Simulation summary

* PbMg4SeTe4 [I4/mmm]: PBEsol (remark: without LO-TO splitting) highest-frequency Γ mode without LO–TO splitting 216 1/cm
* intermetallic PdAl [R-3m]: PBEsol DOS within ~0.4 eV of E<sub>F</sub> 0.321 states/eV per atom, maximum zone-centre vibrational frequency of the computational cell 280.2 1/cm
* Li<sub>2</sub>GeSe<sub>2</sub>Te [Imm2], +3% biaxial strain parallel to (001), zero out-of-plane strain: r2SCAN (remark: doubtful) static ε<sub>r</sub> 8.6
* yttrium copper telluride YCu<sub>5</sub>Te [P4/mmm], at the lattice parameters of YPd<sub>5</sub>Te: r2SCAN nearest-neighbor distance averaged over all atoms 2.761 Å, average distance from the Cu site to its first coordination shell 2.864 Å
* CsAlC2S2O4 [P-1]: r2SCAN directional harmonic mean hole mass ⟨1/m<sub>h</sub>*⟩⁻¹ 1.815 m0, maximum zone-centre vibrational frequency of the computational cell 1474 1/cm
* Tl2In3P3S3 [Pm]: PBEsol (remark: doubtful: the gap is so narrow that the bands may be inverted) CBM effective mass 0.07 m0
* Sn<sub>3</sub>Ge<sub>4</sub>C [P3m1], at a pressure of 1.5 GPa: rev-vdW-DF2 atomic volume 24.7 Å3/atom
* tin lead oxide SnPb<sub>3</sub>O<sub>8</sub> [Pm]: OFR2 DOS within ~0.4 eV of E<sub>F</sub> 0.493 states/eV per atom
* LaAg5 [F-43m]: r2SCAN formation energy from the elements -0.19 eV per atom
* ordered ZnSe<sub>0.25</sub>S<sub>0.5</sub>Te<sub>0.25</sub> [Cm], +1.2% uniaxial deformation along [100]: Stillinger-Weber (force field) atomic volume 23.0 Å3/atom
* ordered ZnS<sub>0.25</sub>Se<sub>0.5</sub>Te<sub>0.25</sub> [Cmmm]: LDA DOS within ~0.2 eV of E<sub>F</sub> 0.282 states/eV per atom
* ordered Mg<sub>0.2</sub>Hg<sub>0.8</sub>Se<sub>0.6</sub>Te<sub>0.4</sub> [R3m]: PET-MAD-S 1.6 (machine-learned potential) (remark: without LO-TO splitting) highest-frequency Γ mode without LO–TO splitting 266 1/cm